With PBE, we obtain for a (11-20) slab of rhombohedral GeSnSSe (R3m, rhombohedral) (8.0 Å thick layer) (remark: doubtful: it includes the strain energy of another functional's geometry) an E_surf of 0.12 J m-2.
With SevenNet-0 (machine-learned potential), we obtain for monoclinic AlGaLi2O4 (C2/m, monoclinic) an E_form of -2.37 eV/atom.
Calculations on the neutral V_Al defect (10-fold site) in monoclinic Al11La3 (C2/m, monoclinic) (28-atom simulation cell) with r2SCAN yield a mean outward relaxation of the nearest neighbours around the defect of -0.045 Å and a largest displacement magnitude among host-lattice atoms of 0.149 Å.
With RPBE, we obtain for the neutral V_O defect (next to 1 Ta) in orthorhombic TaScBa2O6 (Amm2, orthorhombic) (relative to the pure elements, supercell of 30 atoms) (remark: doubtful: it includes the strain energy of another functional's geometry) an E_form of 5.93 eV.